Compound	Symmetry	Method	Formation energy referenced to the Cmc21 phases of Si₂N₂O and Ge₂N₂O [meV atom⁻¹]
triclinic Si₃GeN₄O₂	P1, #1	SevenNet-l3i5 (machine-learned potential)	7.206
SiGe3N4O2	P1	LDA	-1.387